- cubic MgSc2O4 (magnesium scandium oxide) (Fd-3m): AFQMC on cohesion (with the RPA's size correction) atomisation energy per atom calculated with AFQMC 6.54 eV atom⁻¹, relative correlation contribution to the cohesive energy 30 %
- trigonal BaMg2O3 (barium magnesium oxide) (P-3m1): AFQMC on cohesion (with the RPA's size correction) atomisation energy per atom calculated with AFQMC 4.83 eV atom⁻¹, relative correlation contribution to the cohesive energy 38 %
- monoclinic lithium zinc germanate (Li2ZnGeO4) (Pc): AFQMC on cohesion (with the RPA's size correction) atomisation energy per atom calculated with AFQMC 4.563 eV atom⁻¹, relative correlation contribution to the cohesive energy 36 %
- BiAl(BO3)2 (R-3): AFQMC on cohesion (with the RPA's size correction) atomisation energy per atom calculated with AFQMC 6.00 eV atom⁻¹, relative correlation contribution to the cohesive energy 34.3 %
- wurtzite magnesium telluride (P63mc): AFQMC on cohesion (with the RPA's size correction) atomisation energy per atom calculated with AFQMC 3.053 eV atom⁻¹, relative correlation contribution to the cohesive energy 32 % [experiment: MgTe (phase not stated): cohesive energy 2.86 eV per atom (heats of formation)]
- cubic LiCaSb (lithium calcium antimonide) (F-43m): AFQMC on cohesion (with the RPA's size correction) atomisation energy per atom calculated with AFQMC 3.07 eV atom⁻¹, relative correlation contribution to the cohesive energy 39 %
- monoclinic SrMg2Ga2N4 (strontium magnesium gallium nitride) (C2/m): AFQMC on cohesion (with the RPA's size correction) atomisation energy per atom calculated with AFQMC 4.18 eV atom⁻¹, relative correlation contribution to the cohesive energy 46.5 %
- Sc2O2S (P63/mmc): AFQMC on cohesion (with the RPA's size correction) atomisation energy per atom calculated with AFQMC 6.62 eV atom⁻¹, relative correlation contribution to the cohesive energy 31 %